First-principles data

We ran r2SCAN on Mg2GeS4 [Cmcm] and found that its total magnetic moment per atom is 0.00 μB per atom.